Computed values

HSE06 on r²SCAN geometries predicts that an O atom (bonded to 2 Ga and 1 Zn; 3.52 Å from the defect) at an O vacancy (charge +2; the missing O was bonded to 1 In, 1 Ga and 1 Zn; nearest metals In at 2.4 Å, Zn at 2.5 Å, Ga at 3.0 Å, Ga at 3.4 Å and Zn at 3.8 Å) in InGaZnO4 in a low-density amorphous state at 4.75 g/cm³ (remark: such values missed their lab check; a learned potential made the glass; includes a lasting rearrangement of the glass) has a ¹⁷O QCC (C_Q) of 6.06 MHz.